Calculated properties

According to TASK, the (100) BaMgAsF surface in P4/nmm (d_slab = 13.1 Å) has an ionization potential (IP) of 3.6 eV.
According to MACE-MPA-0 (machine-learned potential), BaSrCu6O8 in Immm has an E_f of -1.2 eV/atom.
According to r2SCAN, vanadium substituting for titanium in Ti₃FeAl₃Si₂ in P6̄2m (5.56% V doping) has a density of states within about 0.4 eV of the Fermi energy of 0.706 states/eV per atom.
At the optB88-vdW level, a neutral interstitial nitrogen atom in Ba₂MgAu₄Si₃ in P4̄m2 (supercell size: 40 atoms, reference: pure elements) (remark: doubtful: it includes the strain energy of another functional's geometry) shows a formation energy of 0.0 eV.
At the r2SCAN level, tellurium substituting for antimony (site 2 of 4) in CdGa₄Sb₄Se in Cm (1 out of 12) (remark: doubtful) shows a substitution energy of 0.4 eV.
At the PBEsol level, AuAlTe2 in I-42d shows a bulk modulus B of 57 GPa.
According to r2SCAN, Hf₃ZrCo₄Ni₄In₄ in P4̄3m has an E_f of -0.4 eV/atom.
At the r2SCAN+D3(BJ) level, antimony substituting for tungsten (site 1 of 3) in NbW₃Se₇Te in P3m1 (1 out of 9) shows a lattice constant a of 3.425 angstrom, a c of 26.00 angstrom, a ⟨d⟩ from the doped site to its 6 NNs of 2.745 angstrom and a lattice volume change on a per-atom basis of 2.856 %.
According to PBEsol, copper substituting for indium in 2H-indium monoarsenide (1 out of 18) has a computed energy of the lowest unoccupied state relative to the highest occupied state of 0.000 eV.
According to PBEsol, aluminum substituting for gallium (4-fold site) in Ba₂Au₄ZnGa₃ in C222 (1 out of 9) has a density of states within about 0.4 eV of the Fermi energy of 0.537 states/eV per atom.
According to rVV10, B substituting for Se (site 1 of 2) in GaSe in P-6m2 (1 in 16) (remark: doubtful) has a total spin moment per cell of 0.997 μ_B.
According to r2SCAN+SOC, lutetium substituting for molybdenum in WC-type molybdenum monocarbide (1 out of 18) has a density of states within about 0.4 eV of the Fermi energy of 0.327 states/eV per atom.
According to optB86b-vdW, the (10-10) surface of Fe3As in P63/mmc (13.0 Å film) has a magnetic moment of 1.6 μ_B/atom.
According to M06, α-rubidium azide has a computed largest eigenvalue gap in the neighborhood of the Fermi level of 6.108 eV and a computed energy of the lowest unoccupied state relative to the highest occupied state of 6.108 eV.
At the PBEsol level, a neutral native indium interstitial in Sc₃Ru₂In₃ in P31m (supercell of 24 atoms) shows a density of states within about 0.4 eV of the Fermi energy of 0.681 states/eV per atom.
At the optB86b-vdW level, scandium substituting for zinc in LiNbO3-type zinc metatitanate in R3c (1 out of 8) shows a computed largest eigenvalue gap in the neighborhood of the Fermi level of 2.849 eV and a computed energy of the lowest unoccupied state relative to the highest occupied state of 0.000 eV. Experimentally, undoped ZnTiO3 (R-3) has a band gap of 3.06 eV.
According to LDA, a neutral Zr-on-I antisite (3-fold site) in Zr6BI12 in R-3 (38-atom cell) has a density of states within about 0.4 eV of the Fermi energy of 0.354 states/eV per atom.
According to HISS, a neutral La interstitial in BaLa8Ir4 in P-1 (26-atom cell) has a density of states within about 0.4 eV of the Fermi energy of 0.770 states/eV per atom.
According to HSE06, UCu₂P₂O₁₀ in C2/m (remark: doubtful) has a computed largest eigenvalue gap in the neighborhood of the Fermi level of 3.819 eV.
According to r2SCAN+D3(BJ), a neutral selenium vacancy defect (site 5 of 6) in In₃Ga₅Se₆S₂ in Pm (supercell of 32 atoms) has a computed largest eigenvalue gap in the neighborhood of the Fermi level of 0.726 eV and a computed energy of the lowest unoccupied state relative to the highest occupied state of 0.726 eV.
At the r2SCAN level, a neutral aluminum vacancy defect (5-fold site) in BaAuAl₆ in P4/mmm (supercell size: 32 atoms, reference: pure elements) shows a formation energy of 1.5 eV.
According to r2SCAN, the (311) L12 NbRh₃ surface (d_slab = 5.8 Å) has a density of states within about 0.2 eV of the Fermi energy of 0.982 states/eV per atom.
At the HSE06 level, a neutral aluminum vacancy defect (next to 6 Al and 6 Ti) in Ti₄WAl₂C₃ in R3m (supercell of 40 atoms) shows a density of states within about 0.4 eV of the Fermi energy of 0.316 states/eV per atom.
At the r2SCAN level, the (100) GaAl₂BN₄ surface in I4̄ (d_slab = 8.5 Å) (remark: doubtful: a missing or small moment may come from starting with too little spin, or none) shows an ionization potential (IP) of 6.0 eV.